| formula | space group | theory | computed lowest direct band-gap energy E_dir [eV] |
|---|---|---|---|
| trigonal LaPtSbO₆ | P312 | GGA-PBEsol | 2.461 |